Calculated properties

r²SCAN run on Ni2PtGa (P4/mmm, no. 123) finished: calculated density = 12.70 g/cm^3, energy relative to the most stable decomposition products = -16 meV/atom, cohesion energy = 4.85 eV atom⁻¹, electronic DOS g(E_F) = 0.46 per eV per atom
r2SCAN+U run on Sr11LaFe6Mo6O36 (P1, no. 1), neutral vacant Fe site, Fe-rich finished: formation energy = 1.88 eV
r2SCAN+rVV10 run on CuMg2GaS4 (010) surface (Pmn21, no. 31) finished: surface energy σ = 0.69 J/m2
r2SCAN+rVV10, from the elastic constants run on YPtAs (P63/mmc, no. 194) finished: polycrystalline longitudinal sound velocity = 4.43 km/s, S-wave velocity V_S of the polycrystalline aggregate = 2.28 km/s, Debye characteristic temperature from elastic data = 280 K